| crystal | space group | case | method | Curie temperature from HSE06 energy mapping [K] |
|---|---|---|---|---|
| Ba$_{5}$Cr$_{5}$O$_{14}$ | P-3m1 | transition: Curie | HSE06 fit to orders, Monte Carlo | 139 |